PBEsol on r²SCAN geometries gives a primary knock-on tungsten atom in tungsten(IV) selenide (2H, struck atom bonded to 6 Se, 150-atom supercell, T = 0 K, r2SCAN+rVV10 lattice, kick direction near 3° off [-1010], 38° from pointing at a bonded neighbour, straight-line path 1.6 Å from the W atom 2.9 Å in front, one run after a 42.8 eV kick) (remark: not checked against measurements) an energy stored in the relaxed damage of 8.80 eV.